Simulation summary

* orthorhombic Ag₂GeK₂Se₄ (#70): r2SCAN+rVV10 heat of formation -0.7 eV per atom
* monoclinic Ca₂Fe₇O₁₁ (#12): DFT-r2SCAN heat of formation -1.9 eV per atom
* monoclinic Rh₃SnTe₅ (#10): DFT-r2SCAN heat of formation -0.5 eV per atom
* cubic CeCu₃Mn₄O₁₂ (#204): DFT-r2SCAN heat of formation -1.9 eV per atom
* tetragonal BTON (#123): DFT-r2SCAN heat of formation -2.6 eV per atom
* monoclinic FGe₆Sb₃Te₁₂ (#8), no spin: r2SCAN+rVV10 heat of formation -0.1 eV per atom
* La3Ru2Sn3 (C2/m): DFT-r2SCAN heat of formation -0.7 eV per atom
* tetragonal Fe₄P₂Sc (#136): DFT-r2SCAN heat of formation -0.6 eV per atom
* monoclinic CuHg₂InSe₄ (#8): DFT-HSE06 heat of formation -0.4 eV per atom
* orthorhombic BaGe₂Mg₄ (#65): DFT-PBEsol heat of formation -0.4 eV per atom
* cubic Mg₂₆PbSe₂₇ (#225): r2SCANh heat of formation -1.5 eV per atom
* orthorhombic Bi₁₆Mg₇O₄₈Pd (#69): r2SCANh heat of formation -1.3 eV per atom
* tetragonal As₄BeSn₂Zn (#121): DFT-HSE06 heat of formation -0.2 eV per atom
* cubic Pt₃Y₄ (#220): DFT-PBEsol heat of formation -1.0 eV per atom
* orthorhombic F₄₈Ge₇IrSn₈ (#69): r2SCAN0 heat of formation -2.5 eV per atom
* monoclinic Ag₂CdS₂SiTe₂ (#5): DFT-r2SCAN heat of formation -0.4 eV per atom
* tetragonal O₆RaSrTi₂ (#123): DFT-HSE06 heat of formation -3.2 eV per atom
* monoclinic MgN₆Ti₅ (#12): DFT-PBEsol heat of formation -1.8 eV per atom
* orthorhombic BaGd₂MgO₅ (#71): DFT-r2SCAN heat of formation -3.4 eV per atom
* orthorhombic CuPbS₃Y (#62): r2SCAN+rVV10 heat of formation -1.3 eV per atom
* orthorhombic AlBiSe₃ (#40): r2SCAN+D4 heat of formation -0.7 eV per atom
* trigonal NaNi₂Se₂ (#164), no spin: DFT-r2SCAN heat of formation -0.5 eV per atom
* Y4ZrN5 (Immm): DFT-r2SCAN heat of formation -2.0 eV per atom
* tetragonal As₄Si₃ (#121): r2SCAN+rVV10 heat of formation -0.1 eV per atom
* Ti3SnO8 (P2): r2SCAN+rVV10 heat of formation -3.0 eV per atom
* monoclinic Ag₂Ca₂Hg (#12): DFT-PBEsol heat of formation -0.4 eV per atom
* orthorhombic Bi₃Ca₃Rh₂ (#63): DFT-r2SCAN heat of formation -0.7 eV per atom
* MgCd2O3 (P-3m1): DFT-HSE06 heat of formation -1.6 eV per atom
* orthorhombic CuSc₂Se (#63): r2SCAN+rVV10 heat of formation -1.0 eV per atom
* orthorhombic GeLa₂Pt₃ (#25): r2SCAN+rVV10 heat of formation -1.1 eV per atom
* cubic InNdNi₄ (#216): DFT-r2SCAN heat of formation -0.3 eV per atom
* orthorhombic B₂CoMo₂ (#71): DFT-r2SCAN heat of formation -0.5 eV per atom